Computed values

According to r2SCAN, cobalt solute at the Σ7 CSL symmetric tilt boundary (321)[-111] in fcc copper (0.96 nm² per solute atom) (remark: only its sign was checked against measurements) has a Rice-Wang embrittlement energy per solute atom, signed negative for embrittlers and positive for cohesion enhancers, solute at its lowest-energy site on either fracture surface of 0.00 eV and a ΔW_sep per unit area with the solute on its preferred fracture surface, at the most stable site of 0.00 J m-2.
According to RPBE, Mn at the Σ17 (530)[001] symmetric tilt grain boundary in bcc Mo (one solute atom per 0.87 nm²) (remark: only its sign in r2SCAN was checked against measurements) has a Rice-Wang embrittlement energy per solute atom, signed negative for embrittlers and positive for cohesion enhancers, solute at its lowest-energy site on either fracture surface of -0.45 eV.
According to PBEsol, O segregated to the (21-31) twin boundary of hcp Ru (0.93 nm² per solute atom) (remark: only its sign in r2SCAN was checked against measurements) has a Rice-Wang embrittlement energy per solute atom, signed negative for embrittlers and positive for cohesion enhancers, solute at its lowest-energy site on either fracture surface of -2.48 eV.